Computed values

BaLa2O4 (Cmcm), +1.5% uniaxial strain along [100], other dimensions held by r²SCAN => strain-induced change in total energy 2.130 meV per atom, σ_uniaxial (tensile > 0) 2.752 GPa
Zr8V (I4/mmm), +1.5% biaxial strain in the (001) plane by PBEsol (remark: doubtful) => strain-induced change in total energy 3.568 meV per atom
triclinic Ni12AlAgCu2 (#2), biaxially strained by +1.5% in the (010) plane by EAM (force field) => strain-induced change in total energy 2.868 meV per atom, average in-plane stress (tensile positive) 2.477 GPa
hexagonal Cd4Pd2GaAl (#187), biaxially strained by +2.4% in the (0001) plane by r2SCAN-L (remark: doubtful) => strain-induced change in total energy 11.77 meV per atom
orthorhombic Mg2Zn3S5 (#44), ε_[010] = +1%, uniaxial by MACE-MPA-0 (machine-learned potential) => strain-induced change in total energy 0.450 meV per atom, σ_uniaxial (tensile > 0) 0.669 GPa
tetragonal Pb3Cd2S5 (#139), biaxially strained by -1.5% in the (100) plane by PBEsol => strain-induced change in total energy 3.927 meV per atom, average in-plane stress (tensile positive) -1.820 GPa
rhombohedral SnSi7C2Ge6 (#160), under biaxial strain of +1.6% in the (0001) plane, other dimensions fixed by BEEF-vdW => strain-induced change in total energy 5.987 meV per atom, average in-plane stress (tensile positive) 2.982 GPa
orthorhombic Ag2GeSiTe4 (#42), ε_[001] = +2%, uniaxial by PET-OMat-S (machine-learned potential) => strain-induced change in total energy 0.776 meV per atom, σ_uniaxial (tensile > 0) 0.404 GPa
Ca2SrAl2As4 (C2/m), +6.75% shear strain between [001] and [010] by PBEsol => strain-induced change in total energy 5.773 meV per atom, shear stress τ 1.111 GPa
rhombohedral ScAl3N4 (#160), biaxially strained by -2.25% in the (11-20) plane by MACE-MPA-0 (machine-learned potential) => strain-induced change in total energy 12.03 meV per atom, average in-plane stress (tensile positive) -7.116 GPa
tetragonal Pd5Ag2Te (#107), ε_[001] = -2.4%, uniaxial by SevenNet-0 (machine-learned potential) => strain-induced change in total energy 2.178 meV per atom, σ_uniaxial (tensile > 0) -1.769 GPa
gray As (R-3m), -2% uniaxial strain along [1-100] by vdW-DF3-opt2 => strain-induced change in total energy 2.517 meV per atom, σ_uniaxial (tensile > 0) -1.845 GPa
epsilon-Ti2N (#136), biaxially strained by +2.4% in the (110) plane by SevenNet-l3i5 (machine-learned potential) => strain-induced change in total energy 17.05 meV per atom, average in-plane stress (tensile positive) 8.715 GPa
monoclinic V8CrMo3 (#12), biaxially strained by +1% in the (100) plane by PET-MAD-S 1.6 (machine-learned potential) => strain-induced change in total energy 2.136 meV per atom, average in-plane stress (tensile positive) 2.421 GPa
Hf5Ga2C3 (R-3m), +0.8% biaxial strain in the (10-10) plane by MACE-MPA-0 (machine-learned potential) => strain-induced change in total energy 1.662 meV per atom, average in-plane stress (tensile positive) 2.092 GPa
cubic TaCo (#221), under biaxial strain of -3% in the (001) plane, other dimensions fixed by r²SCAN (remark: not the ground state; doubtful) => strain-induced change in total energy 43.25 meV per atom, average in-plane stress (tensile positive) -17.12 GPa
SrAl2O4 (P21), -1.5% biaxial strain in the (010) plane by rigid-ion Morse (force field) => strain-induced change in total energy 2.455 meV per atom, average in-plane stress (tensile positive) -1.979 GPa
monoclinic Sb2STe2 (#10), ε_[010] = +1%, uniaxial by PET-MAD-S 1.6+D3(BJ) (machine-learned potential) => strain-induced change in total energy 0.520 meV per atom, σ_uniaxial (tensile > 0) 0.529 GPa
monoclinic BaMg2Si2O7 (#15), biaxially strained by +1.5% in the (001) plane by rigid-ion Morse (force field) => strain-induced change in total energy 1.665 meV per atom, average in-plane stress (tensile positive) 1.297 GPa
LiH2I (P21/m), +0.75% biaxial strain in the (001) plane by PET-MAD-S 1.6+D3(BJ) (machine-learned potential) => strain-induced change in total energy 0.264 meV per atom, average in-plane stress (tensile positive) 0.289 GPa
wurtzite AlAs (P63mc), +1% uniaxial strain along [0001] by PET-MAD-S 1.6 (machine-learned potential) => strain-induced change in total energy 0.906 meV per atom, σ_uniaxial (tensile > 0) 1.306 GPa
4H-Ge, uniaxial [0001] strain of +3%, laterally clamped by LAK => strain-induced change in total energy 9.611 meV per atom, σ_uniaxial (tensile > 0) 4.115 GPa
Pb4SnSe3Te2 (R3m), -1.5% biaxial strain in the (11-20) plane by r²SCAN => strain-induced change in total energy 4.228 meV per atom, average in-plane stress (tensile positive) -1.461 GPa
orthorhombic TaW3 (#71), biaxially strained by +1.5% in the (100) plane by EAM (force field) => strain-induced change in total energy 10.23 meV per atom, average in-plane stress (tensile positive) 6.620 GPa